HSE06 predicts that the (130) surface of MnTiSb2O8 (Cmmm) (ending in half a plane of Sb over 2 O, from the bulk band edges) has an EA of 4.17 eV.

HSE06 gives tin(II) monofluorophosphate (121) (P2$_1$/c, #14) (2 O termination above O, from the bulk band edges) an EA of 2.64 eV.

Measurements on ZnS (zincblende, F-43m) find an electron affinity of 3.9 eV. HSE06 predicts that wurtzite zinc sulfide (11-20) (P6$_3$mc, #186) (ZnS termination above ZnS, from the bulk band edges) has an EA of 3.30 eV.

r2SCAN+rVV10 gives Ag$_2$HgGeTe$_4$ (110) (I-4, #82) (Te termination above AgHg, from the bulk band edges) an EA of 5.36 eV.

r²SCAN gives the (110) surface of half-Heusler TiRhSb (F-43m) (ending in TiRhSb over TiRhSb, from the bulk band edges) an EA of 3.52 eV.

HSE06 predicts that InP$_4$N$_7$ (100) (Pmn2$_1$, #31) (InN termination above P, from the bulk band edges) has an EA of 1.11 eV.

HSE06 gives NaBr·2H$_2$O (010) (P2$_1$/c, #14) (H (out of HO) termination above O (out of HO) and H, from the bulk band edges) an EA of 1.02 eV.

HSE06 gives SrPdTeO$_6$ (0001) (P312, #149) (half a plane of Sr termination above 3 O, from the bulk band edges) an EA of 1.66 eV.

HSE06 predicts that Ag$_3$InGa$_2$Se$_6$ (105) (I-4, #82) (Se termination above Ga, Se and InSe, from the bulk band edges) has an EA of 4.75 eV.

r²SCAN predicts that the (001) surface of La3GaOS5 (Pnma) (ending in S over GaS, from the bulk band edges) has an EA of 4.83 eV.

r²SCAN gives Cu$_2$WO$_5$ (100) (C2/m, #12) (2 O termination above Cu, from the bulk band edges) an EA of 5.16 eV.

r2SCAN+rVV10 predicts that the (010) surface of C32H28CaO14PbS4 (C2/m) (ending in 2 H over C2S, from the bulk band edges) has an EA of 2.64 eV.